{"compound": "Bi4S2TeSeCl4", "space_group": "Cm", "method": "HSE06+D3", "mixing enthalpy with respect to P3m1 Bi2STeCl2 and P3m1 Bi2SSeCl2 [meV/atom]": 0.619}